DFT results

RPBE//rev-vdW-DF2 predicts that scission of surface-bound Al(CH2CHCH2)Cl into surface-bound AlCl and CH2CHCH2 on the Al/Rh termination of RhAl(110) (remark: this method puts whole depositions too far uphill) has a reaction energy (each species adsorbed separately) of -0.32 eV.
r2SCAN+rVV10 gives AlMe3 adsorbed on hydroxylated α-Al2O3(1-102), with 4.1 terminal OH and 4.1 bridging OH per nm² (adsorbed without dissociation, 0.82/nm²) (remark: at best metastable, as a reacted form is lower in r2SCAN+rVV10) a shortest bond from adsorbate C to surface Al of 2.27 Å, a shortest bond from adsorbate Al to surface O of 1.90 Å, a largest change in Al-C bond length on adsorption of 0.070 Å and a largest change in C-H bond length on adsorption of -0.013 Å.
RPBE + transition-state theory with r2SCAN vibrations predicts that interstitial Y in YAl3 (No. 194) (remark: the same calculation in r2SCAN missed its lab check on diffusion in compounds; a lower path may exist) has a log10 of the defect's own diffusion coefficient in cm²/s at 300 °C (in the basal plane) of -15.4.
r²SCAN predicts that the Σ79 (11 1 6)[11-2] symmetric tilt grain boundary in bcc Ta (remark: not checked against measurements) has a work of separation of 3.97 J/m².
HSE06-D3(BJ)//r2SCAN+rVV10 predicts that the reaction [C2H2N3]* + Ru(EtCp)2 → EtCp* + [C2H2N3]Ru(EtCp) (Ru(EtCp)2 = bis(ethylcyclopentadienyl)ruthenium) at a full inhibitor layer of 1,2,4-triazole (bound by triazole + OH* → C2H2N3* + H2O; 3.4 per nm²), less one molecule per cell, on amorphous SiO2 film surface with an areal OH density of 4.1/nm² (surface cell area 1.45 nm²) (remark: not checked against measurements; a higher saddle may lie on the way; from a constrained structure, not a true saddle; one patch of a glass that a learned potential made; the slab has a lower form) has a transition-state energy (relative to the separated reactants) of 2.82 eV and an activation barrier (from the adsorbed state) of 3.81 eV.
r²SCAN gives a Si monovacancy in 4H-carborundum (No. 186) (Si site with quasi-cubic stacking, spin magnetic moments of 3 μB in the -1 charge state and 2 μB in the -2 charge state, with the -1 state in a metastable atomic configuration) (remark: such values missed their lab check) an emission width at 0 K (hole capture at charge -2) of 0.36 eV.
HISS predicts that the H-C pair (H_i–C_O) in baddeleyite-type hafnium dioxide (4-coordinate O site, mean O–Hf bond length 2.20 Å, spin-only moments 1 μB (charge 0) and 0 μB (charge -1), charge 0 in a higher-lying local minimum) (remark: one charge is never the lowest (negative U); such values missed their lab check) has a relaxation energy (charge 0, from the geometry of charge -1) of 1.12 eV, a Huang Rhys factor (charge 0, from the geometry of charge -1) of 29, an effective phonon energy (charge 0, along the 0/-1 configuration coordinate) of 33 meV, a relaxation energy (charge -1, from the geometry of charge 0) of 1.16 eV, a Huang Rhys factor (charge -1, from the geometry of charge 0) of 29 and an effective phonon energy (charge -1, along the 0/-1 configuration coordinate) of 35 meV.
r²SCAN predicts that fluorine substituting for oxygen in amorphous InGaZnO4 generated with a cooling rate of 270 K/ps (threefold O site in the pristine host, with Ga at 1.82 Å and In at 2.13 and 2.18 Å) (remark: a learned potential made the glass; not checked against measurements; one site in one model; in a larger cell the conduction band may take its electrons) has a transition level below conduction band (+1/-1) of -0.72 eV.
transition-state theory on optB88-vdW//r2SCAN+rVV10 predicts that tetrakis(dimethylamido)hafnium adsorbed on a full inhibitor layer of 2,2,6,6-tetramethyl-3,5-heptanedione (enol) (bound by Hthd + NH2* → C11H19O2* + NH3; 1.7 per nm²) on amorphous Si3N4 with 4.3 NH2 and 4.3 NH per 100 Å² of surface (in-plane cell area 1.16 nm², pressure of the gas 10 Pa) (remark: not checked against measurements; one patch of a glass that a learned potential made; the slab has a lower form; with estimated vibrations) has a log10 of the equilibrium fractional coverage by the intact molecule, ignoring reactions (250 °C) of -7.2.
HSE06 ΔSCF on r2SCAN geometries gives the F-Si pair (F_i–Si_Ga) in gallium(III) nitride (charge 0, atom: Si with 1 F at 1.79 Å and 4 N at 1.83 to 1.85 Å, part of the defect) (remark: such values missed their lab check; the frozen core may make Si's shifts 10 to 20% too large) a core-level Si 2p binding-energy shift (relative to Si on Ga's site at charge +1) of -0.17 eV.
RPA@PBEsol//r2SCAN+rVV10 gives SiCl4 adsorbed on graphite(0001) (adsorbed without dissociation, 0.77/nm²) (remark: not checked against measurements) an adsorption energy (negative if bound) of -0.38 eV.
HSE06 gives Ag-for-S substitution in a freestanding 2H-phase WS2 monolayer (remark: such values missed their lab check) a transition level above valence band (+1/0) of 0.94 eV, a transition level below conduction band (+1/0) of 1.43 eV, a transition level relative to the vacuum level (+1/0) of -5.18 eV, a transition level above valence band (0/-1) of 2.01 eV, a transition level below conduction band (0/-1) of 0.35 eV and a transition level relative to the vacuum level (0/-1) of -4.10 eV.
PBE0-D3(BJ) on r2SCAN+rVV10 geometries predicts that the reaction Si-F + HF → Si-F + HF of one molecule with one Si-F bond in fluorinated silicate glass (SiOF) containing 7 at.% F (Si36F8O68 cell) (one representative 1.59 Å bond, attacked Si coordinated by 1 F and 3 O, leaving F by 1 Si) (remark: the same calculation in r2SCAN+rVV10 missed its lab check on reaction energies; the glass is a bond-switching model; an exchange, so it measures only a rearrangement of the glass) has a reaction energy (from the free gas and the empty glass, with the by-product removed to the gas, negative if favourable) of 0.00 eV.
ωB97M-V/SMD//B3LYP-D4 predicts that the aqueous cleavage of the Ge-Sn bond of GeF3-SnH3 (a cluster model of GeSn) by F⁻ (3 further explicit waters, etchant at 1 mol/L, associative path) (remark: this method missed its lab check) has an electronic energy of the reactant complex relative to the separated reactants of -26.3 kJ/mol, an electronic energy of the first intermediate relative to the separated reactants (adduct) of -74.8 kJ/mol, an electronic energy of the second transition state relative to the separated reactants (Ge-O forms) of -58.6 kJ/mol, an electronic energy of the second intermediate relative to the separated reactants (adduct) of -65.4 kJ/mol, an electronic energy of the third transition state relative to the separated reactants (Ge-Sn breaks) of 38.7 kJ/mol and an electronic energy of the third intermediate relative to the separated reactants (with the bond broken and a new group on the center) of 37.4 kJ/mol.
r2SCAN+rVV10 predicts that wurtzite AlN with Sc on 33.3% of the cation sites, with the dopants filling whole columns along c (stress-free, Al32Sc16N48 cell, uniform polarization reversal through the layered hexagonal structure) has a volume per cation site (at the transition state) of 21.86 Å³, a c/a ratio (at the transition state) of 1.263 and a calculated band gap (at the transition state) of 1.7 eV.
r2SCAN on HSE06 geometries gives substitutional P on the Si site in disilicon dinitride oxide (No. 36) (q = 0, S = 1/2, approximately C1 symmetry) (remark: this charge is never the stable one) a net spin on all the N atoms of 0.29 electrons, a net spin on all the O atoms of 0.19 electrons, a net spin on all the P atoms of 0.46 electrons and a net spin on all the Si atoms of 0.05 electrons.
r2SCAN-D4//rev-vdW-DF2 gives solid Ga(C7H13N2)(Me)2 (C7H13N2 has SMILES CN=C(C)C=C(C)[N-]C) (molecular crystal, space group Pmmn, 2 formula units per primitive cell, hypothetical packing copied from the Al analogue) (remark: the same calculation in rev-vdW-DF2 missed its lab check on differences between like compounds) a static sublimation energy (no vibrations) of 98.0 kJ/mol, a sublimation enthalpy at 298 K of 92.8 kJ/mol and a D4 dispersion part of the static sublimation energy of 56.9 kJ/mol.
r2SCAN ΔSCF on r2SCAN+rVV10 geometries gives a Cl atom (bonded to 3 Pt of the surface; one of 2 alike) of the adsorbed product of the step MoO2Cl* → MoO2* + Cl* (earlier: MoO2Cl2 dissociates at its bond to Cl) on pristine platinum (111) substrate (coverage = 0.94/nm2) (remark: not checked against measurements; the program warned about the relaxation's electronic state; the product may have lower forms) a core-level Cl 2p3/2 binding-energy shift (relative to Cl bonded to Mo in gaseous MoO2Cl2, after adding the adsorbate-free surface's work function) of -2.44 eV, an initial-state part of the Cl 2p3/2 shift (relative to Cl bonded to Mo in gaseous MoO2Cl2, after adding the adsorbate-free surface's work function) of 1.01 eV and a final-state (screening) part of the Cl 2p3/2 shift (relative to Cl bonded to Mo in gaseous MoO2Cl2, after adding the adsorbate-free surface's work function) of -3.45 eV.
PBE0-D3(BJ)//ωB97X-D3(BJ) predicts that the gas-phase dissociative electron attachment e⁻ + N2O → N2 + O⁻ (parent molecule: nitrous oxide) (remark: not checked against measurements) has a thermochemical threshold energy at 0 K of 0.66 eV.
r2SCAN-D4//PBE0-D3(BJ) gives the gas-phase reaction Al(dmap)I2 → Al(CH3)I2 + CH3N(CH3)CH2CHO (dmap: 1-dimethylamino-2-propoxide) (remark: not checked against measurements) a reaction enthalpy at 298 K of 292.9 kJ/mol.
PW6B95-D3(BJ)//ωB97X-D3(BJ) gives the reactant complex of the gas-phase reaction MoH2Cp2 + Si(OH)2(OSiH3)2 → MoH(OSi(OH)(OSiH3)2)Cp2 + H2 (singlet; second reactant: a molecular model of a geminal silanol; surface modeled: silica) (remark: not checked against measurements) an enthalpy at 298 K relative to the separated reactants of -47.9 kJ/mol.
rev-vdW-DF2 with HSE06 band edges gives substitutional S on the O site in tetragonal zirconium oxide (chemical potentials referenced to the elemental phases) (remark: not checked against measurements) a formation energy with Fermi level in mid gap of 5.44 eV and a most stable charge with Fermi level in mid gap of 0.00 e.
ωB97X-D3(BJ) gives gaseous MnI(CO)5 (name: pentacarbonyliodomanganese) a Mn-I distance of 2.650 Å, a shortest Mn-C distance (center to ligand) of 1.819 Å, a longest Mn-C distance (center to ligand) of 1.878 Å, a smallest C-Mn-C angle of 90 degrees, a largest C-Mn-C angle of 172 degrees and a smallest C-Mn-I angle of 86 degrees.
PBEsol gives the surface step with line direction [1-11] on the (110) plane of moly disilicide (C11b structure, unreconstructed, one layer high, from the vicinal (2 1 -1) surface with terraces 5.9 Å wide, second lowest-energy edge termination in PBEsol at midway chemical potentials, whose least coordinated atom is Si with 5 neighbours, with 1 more Si atom per period than the crystal and its terraces would have) (remark: such dipoles came out smaller than the few measured ones) a step dipole moment per period (positive if it lowers the work function) of -0.598 D.